First-principles data

PBEsol predicts that GdLi (110) in #221 (5.2 Å film) has a magnetic moment of 3.80 μB/atom.